Simulation summary

formula  space group  system  measured  method  remark  result
tetragonal GaZnSrN  P4/nmm  -  -  PET-MAD-S 1.6 (machine-learned potential)  -  elastic constant C44 37.30 GPa; ν_VRH 0.286; speed of sound (longitudinal, polycrystalline) 4.689 km/s; transverse sound velocity vt of the polycrystalline aggregate 2.569 km/s; θD from the mean sound velocity 324.6 K
monoclinic HgCu2GeS2Te2  C2  -  -  GGA-PBEsol  -  G_VRH 24.27 GPa; E_Hill 64.66 GPa; ν_VRH 0.332; speed of sound (longitudinal, polycrystalline) 3.889 km/s; transverse sound velocity vt of the polycrystalline aggregate 1.950 km/s; θD from the mean sound velocity 227.7 K
orthorhombic Pt2Pd4Ge3  Amm2  -  -  AM05  doubtful: it includes the strain energy of another functional's geometry  ΔE_mix vs. P-62m Pt2Ge and P-62m Pd2Ge -25.27 meV/atom
tetragonal Al4NSb3  I-42m  uniaxial strain ∥ [110]: +4.5%  -  GGA-PBEsol  -  mean atomic volume 23.0 Å³ per atom
orthorhombic Be2PN3  Cmc21  -  -  WC  doubtful: it includes the strain energy of another functional's geometry  formation enthalpy -1.09 eV/atom
hexagonal ordered Mg2PdSn0.5Ge0.5  P-6m2  -  -  OFR2  -  DOS near EF (about ±0.2 eV) 0.238 states/eV per atom
rhombohedral Cu3Ba  R-3m  -  -  r2SCAN+SOC  -  formation enthalpy -0.03 eV/atom
TiPtNiZn  I-4m2  -  -  MACE-MPA-0 (machine-learned potential)  -  elastic constant C44 92.52 GPa; ν_VRH 0.347
D022 Ni3W  -  -  -  r²SCAN  -  mass per unit volume 12.90 g/cc; mean nearest-neighbour distance 2.510 Å; cell length a 3.549 Å; c 7.358 Å; ⟨dNN⟩ (W site, 12-fold coordination) 2.541 Å
tetragonal Ba2OTe  P4/nmm  +1.5% [001]/[100] shear strain  -  PET-OMAD-S (machine-learned potential)  -  E_strained − E_unstrained 0.251 meV/atom; shear stress τ 0.168 GPa
trigonal Al9Sc2Zr  P-3m1  -  -  GGA-PBEsol  doubtful  ΔE_mix vs. Pm-3m ScAl3 and Pm-3m ZrAl3 -2.753 meV/atom
orthorhombic CuAg4NCl2  Immm  -  -  BEEF-vdW  -  formation enthalpy 0.03 eV/atom
rhombohedral GaTlCl6  R-3  -  -  GGA-PBEsol  -  θD from the mean sound velocity 226.4 K
orthorhombic ordered BeSe0.5S0.5  Cmmm  -  -  GGA-PBEsol  -  calculated electronic band gap 2.89 eV
triclinic ordered K0.5Rb0.5IBr0.5Cl0.5  P1  -  -  LDA  -  me* 0.64 m_0
trigonal SnScIO6  P312  ε_biax = +1.2% in the (0001) plane  -  GGA-PBEsol  -  minimum optical phonon frequency ω_min at the Γ point (imaginary modes negative) 68.71 cm⁻¹
hexagonal ordered EuCuSi0.5Ge0.5  P-6m2  -  -  r²SCAN  -  net magnetic moment μ 2.21 Bohr magnetons per atom
cubic PbAl3  Pm-3m  -  -  EAM (force field)  -  G_VRH 7.30 GPa; E_Hill 20.97 GPa; ω_max(Γ) of the simulation cell 182.5 cm⁻¹; ν_VRH 0.437; speed of sound (longitudinal, polycrystalline) 3.428 km/s; transverse sound velocity vt of the polycrystalline aggregate 1.146 km/s
tetragonal ZnCuMg  I4mm  -  ZnCuMg (phase not stated): bulk modulus 58 GPa  PET-OMAD-S (machine-learned potential)  -  K0 74 GPa
IrCo2AlGa2  I4mm  -  -  GGA-PBEsol  -  DOS near EF (about ±0.4 eV) 0.439 states/eV per atom; spin polarization near EF 10.61 %; G_VRH 98.32 GPa; E_Hill 255.5 GPa; ω_max(Γ) of the simulation cell 356.4 cm⁻¹; max. atomic spin moment ms 0.264 μB
tetragonal RbCsGeBr4  I4mm  ε_biax = +1% in the (110) plane  -  r²SCAN  -  cell length a 5.491 Å; c 17.85 Å; mass per unit volume 3.769 g/cc; mean nearest-neighbour distance 3.004 Å; shortest Br–neighbor distance in the first coordination shell 2.721 Å; maximum first-shell Br–neighbour separation r_max 2.962 Å
Cr6AlGaN2  Fm-3m  -  -  rMS-RPBEl  -  mean atomic volume 11.1 Å³ per atom
orthorhombic CuYBaSe3  Cmcm  -  -  r²SCAN  -  minimum optical phonon frequency ω_min at the Γ point (imaginary modes negative) 49.84 cm⁻¹
tetragonal PbSn8Si  I-4  -  -  PET-OMAD-S (machine-learned potential)  -  K0 41 GPa